Simulation summary

## PtAu [Cmmm, No. 65], (100) slab, 6.9 Å thin film
r²SCAN results
mean NN distance: 2.679 Å
vertical distance between the film's topmost and bottommost nuclei: 5.618 Å
closest atom–atom distance: 2.580 Å